DFT results

SrIr2Zn5 (space group Immm, No. 71) by DFT (r2SCAN) -> Fermi-level density of states 0.35 per eV per atom
V2PTe2 (space group R-3m) by r2SCAN+rVV10 -> Fermi-level density of states 0.40 per eV per atom
YMn6Ga6 (space group Imm2, No. 44) by DFT (r2SCAN) -> Fermi-level density of states 0.49 per eV per atom
LaTiSi3 (space group P63/mmc) by DFT (r2SCAN) -> Fermi-level density of states 0.28 per eV per atom
Ta4InSiC2 (space group P-6m2, No. 187) by DFT (r2SCAN) -> Fermi-level density of states 0.34 per eV per atom
ordered SrGa2.5Al1.5 (space group Ibam, No. 72) by DFT (r2SCAN) -> Fermi-level density of states 0.21 per eV per atom
CaMgGa2 (space group P4/mmm, No. 123) by DFT (r2SCAN) -> Fermi-level density of states 0.27 per eV per atom
Pt2AuBi4 (space group Fd-3m, No. 227) by r2SCAN+rVV10 -> Fermi-level density of states 0.39 per eV per atom